* N1 Ti4 (Cmmm): DFT-r2SCAN mass density 4.68 g/cm^3, ΔE vs. competing phases 32 meV atom⁻¹, E_coh 5.55 eV/atom, DOS at E_F 0.51 per eV per atom
* Eu1 O3 Ti1 (Pm-3m): DFT-r2SCAN mass density 6.94 g/cm^3, ΔE vs. competing phases 15 meV atom⁻¹, E_coh 6.53 eV/atom, DOS at E_F 0.26 per eV per atom [measured: density = 6.952 g/cm³ (perovskite type, X-ray cell volume)]
* C1 N2 Zn1 (I-42d): DFT-r2SCAN mass density 3.35 g/cm^3, ΔE vs. competing phases -131 meV atom⁻¹, E_coh 4.81 eV/atom
* HgCd2O3 (C2/m): DFT-r2SCAN mass density 8.89 g/cm^3, ΔE vs. competing phases 6 meV atom⁻¹, E_coh 2.84 eV/atom
* Ni3P (I-4): DFT-r2SCAN mass density 8.08 g/cm^3, ΔE vs. competing phases -16 meV atom⁻¹, E_coh 4.77 eV/atom, DOS at E_F 0.54 per eV per atom [measured: density = 7.833 g/cm³ (x-ray)]
* La3 O6 Y1 (R-3): DFT-r2SCAN mass density 5.71 g/cm^3, ΔE vs. competing phases 4 meV atom⁻¹, E_coh 7.02 eV/atom
* Ge1 V1 Zr1 (I4/mmm): DFT-r2SCAN mass density 6.94 g/cm^3, ΔE vs. competing phases -87 meV atom⁻¹, E_coh 5.50 eV/atom, DOS at E_F 0.34 per eV per atom
* ordered Cd0.125Zn0.875Se (F-43m): DFT-r2SCAN mass density 5.32 g/cm^3, ΔE vs. competing phases 12 meV atom⁻¹, E_coh 2.80 eV/atom
* Bi4 La2 Zn1 (P-4m2): r²SCAN+rVV10 mass density 9.20 g/cm^3, ΔE vs. competing phases -8 meV atom⁻¹, E_coh 3.68 eV/atom, DOS at E_F 0.32 per eV per atom
* BaSeO4 (Pnma): DFT-r2SCAN mass density 4.90 g/cm^3, ΔE vs. competing phases -149 meV atom⁻¹, E_coh 4.53 eV/atom
* TiMo5 (C2/m): DFT-r2SCAN mass density 9.36 g/cm^3, ΔE vs. competing phases 2 meV atom⁻¹, E_coh 5.59 eV/atom, DOS at E_F 0.53 per eV per atom
* Li1 N4 Re1 Sr2 (P21/m): r²SCAN+rVV10 mass density 6.00 g/cm^3, ΔE vs. competing phases -163 meV atom⁻¹, E_coh 5.15 eV/atom
* Cs2 O3 Zr1 (Cmcm): DFT-r2SCAN mass density 5.15 g/cm^3, ΔE vs. competing phases -70 meV atom⁻¹, E_coh 5.25 eV/atom [measured: density = 5.2 g/cm³ (orthorhombic, theoretical (X-ray) density)]
* As1 In1 Te1 Zn1 (R3m): DFT-r2SCAN mass density 5.56 g/cm^3, ΔE vs. competing phases 10 meV atom⁻¹, E_coh 2.72 eV/atom
* Ba4 O1 P2 (Cmce): r²SCAN+rVV10 mass density 4.73 g/cm^3, ΔE vs. competing phases -14 meV atom⁻¹, E_coh 4.41 eV/atom
* Hf3 In3 Rh2 (P-62m): DFT-r2SCAN mass density 11.50 g/cm^3, ΔE vs. competing phases -31 meV atom⁻¹, E_coh 5.29 eV/atom, DOS at E_F 0.38 per eV per atom
* Ba1 Mg2 O3 (P-3m1): DFT-r2SCAN mass density 5.11 g/cm^3, ΔE vs. competing phases 339 meV atom⁻¹, E_coh 4.90 eV/atom
* Cd1 Ge2 P4 Zn1 (I-4): DFT-r2SCAN mass density 4.38 g/cm^3, ΔE vs. competing phases 12 meV atom⁻¹, E_coh 3.20 eV/atom
* Ba3 S7 Sn2 (P21/c): r²SCAN+rVV10 mass density 4.20 g/cm^3, ΔE vs. competing phases 9 meV atom⁻¹, E_coh 4.49 eV/atom [measured: density = 4.12 g/cm³ (monoclinic, directly measured density)]
* Sc3CuSi2 (Pnma): DFT-r2SCAN mass density 3.83 g/cm^3, ΔE vs. competing phases 30 meV atom⁻¹, E_coh 4.92 eV/atom, DOS at E_F 0.58 per eV per atom
* Mo1 Nb2 (I4/mmm): DFT-r2SCAN mass density 9.10 g/cm^3, ΔE vs. competing phases -2 meV atom⁻¹, E_coh 6.24 eV/atom, DOS at E_F 0.85 per eV per atom
* face-centered cubic Hf: DFT-r2SCAN mass density 13.21 g/cm^3, ΔE vs. competing phases 85 meV atom⁻¹, E_coh 6.28 eV/atom, DOS at E_F 1.34 per eV per atom [measured: Hf (P63/mmc): density = 13.28 g/cm³ (298 K, from structural data), cohesive energy = 6.44 eV per atom (0 K)]
* AuCu3-type ScGa3: DFT-r2SCAN mass density 6.25 g/cm^3, ΔE vs. competing phases -45 meV atom⁻¹, E_coh 3.65 eV/atom, DOS at E_F 0.43 per eV per atom
* ordered Mg0.25Zn0.75Te (I-42m): DFT-r2SCAN mass density 5.08 g/cm^3, ΔE vs. competing phases 13 meV atom⁻¹, E_coh 2.58 eV/atom
* Mn2AlB2 MAB phase: rev-vdW-DF2 mass density 5.84 g/cm^3, ΔE vs. competing phases -68 meV atom⁻¹, DOS at E_F 0.37 per eV per atom
* Al1 Te3 Y1 (Pnma): DFT-r2SCAN mass density 4.93 g/cm^3, ΔE vs. competing phases 122 meV atom⁻¹, E_coh 3.91 eV/atom
* Ga1 P1 S1 Zn1 (R3m): r²SCAN+rVV10 mass density 4.16 g/cm^3, ΔE vs. competing phases 25 meV atom⁻¹, E_coh 3.55 eV/atom
* double perovskite Ba2InTaO6: DFT-r2SCAN mass density 7.73 g/cm^3, ΔE vs. competing phases -71 meV atom⁻¹, E_coh 6.13 eV/atom
* H1 K3 O8 Se2 (C2/c): r²SCAN+rVV10 mass density 3.22 g/cm^3, ΔE vs. competing phases -7 meV atom⁻¹, E_coh 3.80 eV/atom
* Al3 Si1 Sr1 (I4mm): DFT-r2SCAN mass density 3.09 g/cm^3, ΔE vs. competing phases 51 meV atom⁻¹, E_coh 3.71 eV/atom, DOS at E_F 0.32 per eV per atom
* LaSi2 (P6/mmm): DFT-r2SCAN mass density 4.98 g/cm^3, ΔE vs. competing phases 33 meV atom⁻¹, E_coh 5.09 eV/atom, DOS at E_F 0.69 per eV per atom [measured: LaSi2 (α-ThSi2 type, I41/amd): density = 5.05 g/cm³]
* Cu2 Sc1 (I4/mmm): DFT-r2SCAN mass density 6.42 g/cm^3, ΔE vs. competing phases -6 meV atom⁻¹, E_coh 4.18 eV/atom, DOS at E_F 0.36 per eV per atom